{"compound": "TiC(100)–1L ZrSe3 interface", "method": "r2SCAN+rVV10 with HSE06 band edges", "remark": "this method failed a lab check: a barrier's change between two contacts, against spectra", "electron barrier height [eV]": 0.657, "hole barrier height [eV]": 0.567}